First-principles data

Crystal	Symmetry	Case	Functional	Remark	Result
BaRh2B2(101) surface	I4/mmm, no. 139	3.7 Å film	DFT (r2SCAN)	doubtful	density of electronic states g(E) within roughly 0.2 eV on either side of the Fermi level 0.578 states/eV per atom
SrCa7	Fm-3m, no. 225	Na replacing Sr, 1 in 4	DFT-PBEsol	-	density of electronic states g(E) within roughly 0.4 eV on either side of the Fermi level 1.203 states/eV per atom
BaTiH4	R-3m	(11-20) surface, 5.2 Å film	DFT-PBEsol	-	work function φ 2.00 eV
Hf2AlGe4	P-4m2, no. 115	-	optB88-vdW	-	density of electronic states g(E) within roughly 0.4 eV on either side of the Fermi level 0.277 states/eV per atom
AgCu9	P4/mmm	-	vdW-DF2	doubtful: it includes the strain energy of another functional's geometry	enthalpy of formation 0.13 eV atom⁻¹
Ca3Ag3As2Sb	P31m, no. 157	Au replacing Ag, 1 in 18	rev-vdW-DF2	-	energy of substitution -0.15 eV
Tl2PtCl6	Fm-3m	(111) surface, 5.6 Å film	hybrid DFT (HSE06)	-	surface energy 0.04 J/m^2
Fe2B	I4/mcm	(100) surface, 5.0 Å film	DFT (r2SCAN)	-	net magnetization 1.66 Bohr magnetons per atom
BaCa2As2O8	R-3	neutral O vacancy (2-fold site), 26-atom cell	DFT (r2SCAN)	-	average nearest-neighbor outward relaxation at the defect site -0.133 Å; largest displacement of a host atom 0.232 Å
MnAl5	P6_322, no. 182	neutral Al-site vacancy (site 1 of 3), 36-atom cell	v2-sregTM	-	density of electronic states g(E) within roughly 0.4 eV on either side of the Fermi level 0.355 states/eV per atom; spin polarization near the Fermi level 0.65 %; net spin magnetisation per cell 3.412 μ_B; largest local magnetic moment (spin contribution) 1.029 μ_B
GaAl2P2Sb	Cm	neutral Ga interstitial, 54-atom cell, from the pure elements	DFT (r2SCAN)	doubtful	defect formation enthalpy ΔH_f 3.04 eV
Ti3AlC	R-3m, no. 166	Bi replacing Ti, 1 in 21	r²SCAN+SOC	-	density of electronic states g(E) within roughly 0.4 eV on either side of the Fermi level 0.729 states/eV per atom